DFT results

Crystal & Space group & System & Theory & Result \\
\hline
CaAu2Si2 & I4/mmm & on the lattice of LaAu2Si2 & DFT (PBE) & mean distance to the nearest neighbour 2.648 Å; mean distance from the Ca site to its 16 nearest neighbours 3.350 Å \\
SbIn & Pm-3m, #221 & using the RhIn cell parameters & DFT (PBE) & mean distance to the nearest neighbour 2.804 Å; mean distance from the Sb site to its 8 nearest neighbours 2.804 Å \\